Calculated properties

compound; symmetry; functional; bulk modulus [GPa]
Co9Ag; Amm2, no. 38; EAM (force field); 175